Crystal & Case & Method & Final distance of the struck atom from its site [Å] \\
\hline
indium gallium zinc oxide (InGaZnO$_4$) & primary O recoil, layered Ga/Zn-ordered structure (b < a < c), PKA bonded to 1 Ga and 3 In, 182-atom supercell at 0 K, recoil along [1 -0.25 -0.31], 65° from aiming at a bonded neighbour, passing 0.7 Å from the O atom 4.5 Å ahead, one trajectory after a 13.1 eV recoil & r²SCAN molecular dynamics & 3.8 \\